CeRu4Al3 (space group Im-3m) was studied in DFT-r2SCAN, where its cell volume per atom equals 14.9 Å^3/atom.

Within r2SCAN+rVV10, Br6Hg2Ta (space group P-1) is found to have a lattice energy of 352.6 kJ mol⁻¹.

CrO3SbSr3 (space group P63/m) (transition: Néel) was studied in r2SCAN+rVV10 fit to orders, where its Curie-Weiss temperature from energy mapping equals -1248 K, its width of the magnon spectrum from mapping the energies of magnetic orders onto a spin model equals 272 meV and its spin-wave speed c from a spin model fitted to the energies of magnetic orderings equals 98.0 km s⁻¹.

alpha-O4Sr2V was studied in r2SCAN+U+rVV10, where its enthalpy of formation equals -3.03 eV per atom.